formula	symmetry	system	functional	remark	defect formation energy [eV]
La3Au2Ag3	P-62m	neutral H in an interstitial position (H_{i}), 24-atom cell, from the pure elements	SevenNet-0 (machine-learned potential)	-	-0.53
W2SSeTe2	P3m1	neutral W vacancy (next to 3 S and 3 Te), 24-atom cell, from the pure elements	MACE-MPA-0 (machine-learned potential)	doubtful: it includes the strain energy of another functional's geometry	2.03